K2GeCl6 (I4/m), neutral interstitial H atom, 36-atom host supercell / LDA (remark: doubtful: the moment doesn't fit the electron count, so bands are partly filled on this k-mesh) / calculated largest spacing between adjacent energy levels near the Fermi level: 1.989 eV / calculated gap between the highest occupied and lowest unoccupied levels: 0.000 eV
WSi5C5N (P1), closely spaced dopants / r2SCAN / unit-cell parameter a: 6.221 Å / b: 6.277 Å / unit-cell parameter c: 6.953 Å / d_min(N–N): 2.789 Å
RuCo2Ni3Al6 (P2/m) / CHGNet 0.3.0 (machine-learned potential) / cell volume per atom: 12.2 Å³/atom
In4Ga2PAs5 (Pm), neutral vacant As site (site 3 of 5), 24-atom host supercell / LDA (remark: doubtful) / total spin moment per cell: 0.351 μ_B / highest spin magnetic moment among all atomic sites: 0.070 μ_B
Fe5Sn(0 1 0) (C2/m), slab thickness = 8.2 Å / HSE06 (remark: doubtful: it includes the strain energy of another functional's geometry) / surface formation energy: 1.49 J/m^2
La4Sc, (110) film, about 8 Å thick ({100} on the underlying cubic axes), with Y for the outermost La / vdW-DF3-opt2 / electron work function: 3.14 eV
La2Au4GaGe3 (C222), As dopant on a Ge site (4-fold site), 1 in every 9 substituted / r2SCAN / unit-cell parameter a: 6.290 Å / b: 6.307 Å / unit-cell parameter c: 10.60 Å / average nearest-neighbor distance at the 4-coordinate dopant site: 2.660 Å / volume change per atom: 0.335 %
Ti4CuBi2(1 0 0) (I4/mcm), slab thickness = 10.5 Å / HSE06 / electron work function: 4.24 eV
Mg2CdZnSe4 (Cm), (010) surface, 10.4 Å film / HISS (remark: doubtful: it includes the strain energy of another functional's geometry) / surface formation energy: 0.40 J/m^2
HfZrSe2H4 (Pm) / PET-OMAD-S (machine-learned potential) / mixing enthalpy with respect to R3m HfSeH2 and R3m ZrSeH2: 0.049 meV per atom
Pd5Ni7(1 0 0) (C2/m), slab thickness = 11.7 Å / PBEsol / electron work function: 5.08 eV
K2PtSb2 (Cmcm), (100) surface, 10.3 Å film / r2SCAN+rVV10 / surface formation energy: 0.38 J/m^2